DFT results

At the DFT (r2SCAN) level, NiAl (Pm-3m) (in tension along [221], other stresses relaxed) shows a transverse strain perpendicular to the loading direction and to [11̄0] at 1% tensile strain of -0.5 %, a transverse strain perpendicular to the loading direction and to [11̄0] at 2.5% tensile strain of -1.3 %, a transverse strain perpendicular to the loading direction and to [11̄0] at 5% tensile strain of -2.4 % and a transverse strain perpendicular to the loading direction and to [11̄0] at 7.5% tensile strain of -3.3 %.